* TiHfTe4, neutral missing Ti atom (v_Ti) in a sheet, 36 atoms/cell: DFT-PBEsol work function 5.06 eV
* CoMnF4 (100) (Cmmm), 6.7 Å slab: DFT-PBEsol (remark: not the ground state) work function 5.28 eV
* Li, (0001) film, about 10 Å thick, with Sc for the outermost Li: DFT-PBEsol work function 3.79 eV
* α-CV2 (010), 5.7 Å slab: DFT-PBEsol work function 3.59 eV